r2SCAN meta-GGA run on monoclinic zirconia, Si–vacancy complex (Si_Zr–V_O), +2 charge state, on two oxygen sites, the first with 4 zirconium neighbors at 2.15–2.27 Å, the second with 3 at 2.05–2.16 Å finished: Bader atomic charge at a single Zr site (distance to defect centre: 4.7 Å) = 2.68 e, Bader atomic charge at a single O site (distance to defect centre: 4.8 Å) = -1.33 e